Compound	Space group	Case	Functional	Remark	Energy of formation [eV]
Cd7HgS7Se	R3m	neutral Cd vacancy (site 7 of 7), 48-atom cell, from the pure elements	TM	doubtful: it includes the strain energy of another functional's geometry	3.91
rhombohedral Cu$_3$NbS$_3$Se	R3m, no. 160	neutral S-site vacancy (V$_\text{S}$), vs. pure elements, 32 atoms/cell	GGA-PBEsol	-	4.03
tetragonal La$_2$Pd$_3$InSn$_4$	P$\bar{4}$m2, no. 115	neutral Sn-site vacancy (V$_\text{Sn}$) (site 2 of 3), vs. pure elements, 30 atoms/cell	PET-MAD-S 1.6 (machine-learned potential)	-	1.63
Sn$_3$S$_4$Se$_2$	-	neutral Se-site vacancy (V$_\text{Se}$) in a sheet, vs. pure elements, 27 atoms/cell	GGA-PBEsol	-	1.42
orthorhombic Al$_7$P$_3$As$_3$Sb	Imm2, no. 44	neutral Al-site vacancy (V$_\text{Al}$) (site 3 of 7), vs. pure elements, 28 atoms/cell	GGA-PBEsol	doubtful: the cell, or its vacuum, may be too small for this result	3.41
trigonal ordered Ga$_{0.5}$Al$_{0.5}$Se$_{0.5}$S$_{0.5}$	P$\bar{3}$m1, no. 164	neutral Ga-site vacancy (V$_\text{Ga}$), vs. pure elements, 32 atoms/cell	r2SCAN+D3(BJ)	doubtful	1.69
cubic ordered Sn$_{0.5}$Ge$_2$Si$_{0.5}$N$_4$	F$\bar{4}$3m, no. 216	neutral Sn antisite on the Ge site (Sn$_\text{Ge}$), vs. pure elements, 28 atoms/cell	MACE-MPA-0 (machine-learned potential)	-	0.64
TaNb3C2	Pmn21	neutral Nb vacancy (site 1 of 3), 24-atom cell, from the pure elements	LDA	doubtful: it includes the strain energy of another functional's geometry	5.40
tetragonal ScVPd$_{14}$	P4/mmm, no. 123	neutral Pd-site vacancy (v$_\text{Pd}$) (site 1 of 5), vs. pure elements, 32 atoms/cell	r²SCAN	-	1.46
tetragonal TiNbSi$_2$As$_2$	P4mm, no. 99	neutral Si-site vacancy (V$_\text{Si}$), vs. pure elements, 24 atoms/cell	PBEsol+SOC	-	2.40
hexagonal Y$_6$FeIn$_2$	P$\bar{6}$2m, no. 189	neutral In antisite on the Y site (In$_\text{Y}$) (14-fold site), vs. pure elements, 27 atoms/cell	r²SCAN	doubtful: it includes the strain energy of another functional's geometry	-0.33
hexagonal LaTa$_6$Sn$_6$	P6/mmm, no. 191	neutral Ta-site vacancy (V$_\text{Ta}$), vs. pure elements, 26 atoms/cell	PET-OMat-S (machine-learned potential)	-	1.71
rhombohedral K$_2$SnTeO$_6$	R3, no. 146	neutral O-site vacancy (V$_\text{O}$) (site 2 of 2), vs. pure elements, 30 atoms/cell	r²SCAN	-	3.07
cubic Hg$_2$Zn$_2$OF$_6$	Fd$\bar{3}$m, no. 227	neutral Ar at an interstitial site (Ar$_\text{i}$), vs. pure elements, 44 atoms/cell	r²SCAN	-	3.63
cubic Cu$_7$Si	Fm$\bar{3}$m, no. 225	neutral Cu-site vacancy (V$_\text{Cu}$) (next to 10 Cu and 2 Si), silicon-rich, 32 atoms/cell	PET-OMat-S (machine-learned potential)	-	0.78
Sc4Pt2AgCu	R-3m	neutral Pt vacancy, 32-atom cell, from the pure elements	r²SCAN	-	3.49
Rb2PdF3Cl	Amm2	neutral Pd interstitial, 28-atom cell, from the pure elements	OFR2	doubtful: it includes the strain energy of another functional's geometry	1.77
tetragonal SrNi$_2$Sb$_2$	P4/nmm, no. 129	neutral Ni-site vacancy (V$_\text{Ni}$) (5-fold site), vs. pure elements, 30 atoms/cell	r²SCAN	-	0.35
tetragonal ordered Si$_{0.5}$Ge$_{0.5}$	P4$_1$22, no. 91	neutral Si antisite on the Ge site (Si$_\text{Ge}$), silicon-rich, 64 atoms/cell	PET-OMAD-S (machine-learned potential)	-	0.01
tetragonal La$_5$GaTe$_8$	I$\bar{4}$, no. 82	neutral Te-site vacancy (V$_\text{Te}$) (site 1 of 2), vs. pure elements, 28 atoms/cell	HSE	doubtful: it includes the strain energy of another functional's geometry	3.31
monoclinic Ti$_4$VCrN$_6$	C2/m, no. 12	neutral Ti-site vacancy (v$_\text{Ti}$) (site 2 of 2), vs. pure elements, 24 atoms/cell	HSE	doubtful: it includes the strain energy of another functional's geometry	3.48
orthorhombic Ta$_5$Ru$_6$Cu	Immm, no. 71	neutral Ta-site vacancy (V$_\text{Ta}$) (site 1 of 3), vs. pure elements, 24 atoms/cell	GGA-PBEsol	-	2.28
trigonal Pt$_2$Al$_3$	P$\bar{3}$m1, no. 164	neutral Pt-site vacancy (V$_\text{Pt}$), platinum-rich, 45 atoms/cell	vdW-DF2	-	2.77
trigonal Sn$_4$PtS$_9$Se	P3m1, no. 156	neutral Sn-site vacancy (V$_\text{Sn}$) (site 3 of 4), vs. pure elements, 45 atoms/cell	PET-OMat-S+D3(BJ) (machine-learned potential)	-	3.11
triclinic Sc$_3$Si$_5$	P1, no. 1	neutral Si-site vacancy (V$_\text{Si}$) (6-fold site), silicon-rich, 32 atoms/cell	PET-OMAD-S (machine-learned potential)	-	1.02
tetragonal YTe$_2$	P4/nmm, no. 129	neutral Te antisite on the Y site (Te$_\text{Y}$), yttrium-rich, 24 atoms/cell	HSE	doubtful: it includes the strain energy of another functional's geometry	7.57
SrPd2GaSn	P4/nmm	neutral Sn vacancy, 30-atom cell, from the pure elements	MS0	doubtful: it includes the strain energy of another functional's geometry	2.69
monoclinic InGa$_3$NAs$_3$	Pm, no. 6	neutral Ga-site vacancy (V$_\text{Ga}$) (next to 4 As), vs. pure elements, 32 atoms/cell	PET-MAD-S 1.6 (machine-learned potential)	-	1.49
AgNiSO4F	P-1	neutral F vacancy, 32-atom cell, from the pure elements	AM05	doubtful: it includes the strain energy of another functional's geometry	3.83
cubic LiMgN	F$\bar{4}$3m, no. 216	neutral Li-site vacancy (V$_\text{Li}$), vs. pure elements, 48 atoms/cell	r2SCAN+rVV10	doubtful: it includes the strain energy of another functional's geometry	2.20
tetragonal PtCu$_2$Al	I$\bar{4}$m2, no. 119	neutral Pt-site vacancy (V$_\text{Pt}$), vs. pure elements, 32 atoms/cell	HSE	doubtful: it includes the strain energy of another functional's geometry	2.46
orthorhombic La$_5$IrGa$_2$	Pbam, no. 55	neutral La-site vacancy (V$_\text{La}$) (next to 2 Ir), vs. pure elements, 32 atoms/cell	r²SCAN	-	1.89